Simulation summary

DFT (PBEsol) predicts that tin substituted for silicon at the Σ11 (113)[1-10] symmetrical tilt grain boundary in fluorite-structured CoSi₂ (solute coverage of one atom per 0.94 nm²) (remark: not checked against measurements) has a segregation energy from a substitutional site in bulk CoSi2 (negative if bound) (most stable site) of -0.88 eV.